{"compound": "initially bare m-HfO2(-111) after adsorption of 3.1 HF/nm²", "system": "surface area of 1.31 nm² per cell", "method": "r²SCAN+rVV10", "remark": "a rebuilt layer, which a real surface needn't reach; from a provisional projection", "baseline mean ICOHP per surviving O–Hf back bond, prior to modification, surface O that goes on to bond 1 added H [eV]": -6.37, "mean ICOHP of remaining oxygen–hafnium back bonds after the modification at surface O attached to 1 added H [eV]": -4.44}